We ran r2SCAN on the tetragonal In16ZnGe7Te32 (123) surface (space group I-4) (remark: perhaps lowered by a distortion) and found that its surface formation energy is 0.24 J m-2.